First-principles data

tetragonal H5 Ir1 Sr2 (I4mm); PBE0; theoretical direct gap Eg,dir 1.929 eV
trigonal Pb3 S2 Se4 Zn3 (P-3m1); HSE (remark: doubtful: the gap is so narrow that the bands may be crossed or inverted); theoretical direct gap Eg,dir 0.978 eV
monoclinic C2H6Hg (P21/c), at 1.5 GPa; HSE06+D3; theoretical direct gap Eg,dir 5.138 eV
NaLaTi2O6 (P4/mmm), +0.8% uniaxial strain along [110]; AM05; theoretical direct gap Eg,dir 2.118 eV
S1 Sb4 Se1 Te4, isolated sheet, uniaxially strained by -1% along a shortest lattice vector; HSE06@PBE; theoretical direct gap Eg,dir 1.225 eV
rhombohedral Mg8 Se1 Te7 (R3m); PBEsol+D3; theoretical direct gap Eg,dir 2.126 eV
Ne (Im-3m), at 2 GPa; HSE06+D3; theoretical direct gap Eg,dir 15.12 eV; vs experimental value: Ne (solid, Fm-3m) at ambient pressure: band gap 21.4 eV (single crystal)
rhombohedral Hg1 Mg4 Se2 Te3 (R3m); GGA-PBEsol; theoretical direct gap Eg,dir 0.759 eV